formula  space group  case  theory  cell volume per atom [Å3/atom]
ordered TlSbTe0.5SeS0.5  P-1  -  vdW-DF-cx  29.5
K4BN2Cl  P2_1/c  -  DFT (r2SCAN)  23.7
LiYVO4  Cmcm  -  DFT (r2SCAN)  12.6
indium suboxide  Cccm  -  DFT (r2SCAN)  22.5
TiWN3  C2/m  -  DFT (r2SCAN)  10.0
VTcO4  I4_1md  nonmagnetic calculation  r²SCAN+U  10.1
Zn2TiMoN4  R3m  -  DFT (r2SCAN)  10.5
MgV3O7  Pnma  -  r²SCAN+U  12.0
BiSi2Se6  P2_1  -  r²SCAN+rVV10  28.7
Sr2Ag2O3  P-1  -  DFT (r2SCAN)  18.5
Ga2TaO5  P-1  -  DFT (r2SCAN)  11.7
AgCuSF6  P1  -  r²SCAN+rVV10  13.3
V2SiSe5  R-3m  -  r²SCAN+rVV10  20.8
CuSiS  P-3m1  nonmagnetic calculation  DFT (r2SCAN)  17.8
MnFe  Cmmm  -  DFT (r2SCAN)  12.6
SrHfSnS5  P2_1  -  DFT (r2SCAN)  24.1